- Y3Ni8Ag [R3m]: DFT-r2SCAN mean Bader charge on yttrium atoms 1.56 e, mean Bader charge on nickel atoms -0.54 e, mean Bader charge on silver atoms -0.36 e